PET-OMat-S (machine-learned potential) gives Sn2GeSi (P3m1, trigonal) an E_form of 0.12 eV atom⁻¹.